Computed values

Q: What does r2SCAN+rVV10 give for PdC (palladium monocarbide) in No. 147?
A: The ΔHf is 0.08 eV/atom.